Simulation summary

compound & symmetry & case & method & remark & result \\
\hline
BiScIrO6 & P321 & - & r²SCAN+rVV10 & - & formation energy -1.7 eV per atom \\
Ag2BiGeO5 & P-1 & - & r²SCAN+rVV10 & - & volume 15 Å³ per atom \\
Ba3Cu2Ga & P3m1 & - & r2SCAN & - & formation energy -0.1 eV per atom \\
Ru3Ge2 & P2/m & - & r2SCAN & - & density 10.85 g/cm³; energy above competing phases 98 meV/atom; cohesive energy 5.45 eV/atom; states at Fermi level 0.54 per eV per atom \\
Ca3La2N4 & Cmc2_1 & - & r2SCAN & - & volume 18 Å³ per atom \\
Rh3F4 & P3 & - & r2SCAN & - & density 7.51 g/cm³; energy above competing phases 72 meV/atom; cohesive energy 4.14 eV/atom; states at Fermi level 0.37 per eV per atom \\
ZnBeSe2 & Pna2_1 & - & r2SCAN & - & formation energy -0.9 eV per atom \\
Ti2Mn2FeSn & P-3m1 & - & r2SCAN & - & energy above competing phases 62 meV/atom; states at Fermi level 0.92 per eV per atom \\
Tm2GeTe4 & Fd-3m & - & r²SCAN+rVV10 & 4f moments left out & magnetic moment 0.0 μB per atom \\
Nd2TiVO6 & P21/c & (110) surface & r2SCAN & - & surface energy 1.6 J/m² \\
MgInO2 & Cmmm & - & r2SCAN & - & formation energy -2.2 eV per atom \\
Ti2CrSn4 & C2/m & - & r2SCAN & - & magnetic moment 0.0 μB per atom \\